gas-phase ion-pair formation e⁻ + RhCp(CO)(NCMe) → RhCp(NCMe)⁻ + CO⁺ + e⁻, NCMe: acetonitrile | ωB97M-V//ωB97X-D3(BJ) (remark: not checked against measurements; spin-contaminated) | thermodynamic threshold (T = 0 K): 15.87 eV